DFT results

With DFT-r2SCAN, we obtain for an O atom (bonded to 2 In and 1 Ga; to 3 In and 1 Ga without the defect; 3.45 Å from the defect) at interstitial H (charge -1; as a hydroxyl; nearest metals Zn at 2.4 Å, Ga at 2.4 Å, Ga at 2.8 Å, Ga at 3.4 Å and Ga at 3.6 Å) in non-crystalline InGaZnO4 formed by cooling at 270 kelvin per picosecond (remark: not checked against measurements; a learned potential made the glass; metals trap two of the electrons, and in HSE06 such forms are almost never as stable as charge +1; includes a lasting rearrangement of the glass; without the cell's charged background, about 0.2 eV higher per unit of positive charge; with the core hole its sign may differ) an initial-state ΔBE(O 1s) vs. the O mean in the defect-free film of -0.58 eV and an initial-state contribution to the O 1s binding energy shift, referenced to the same atom with no defect present of -0.89 eV.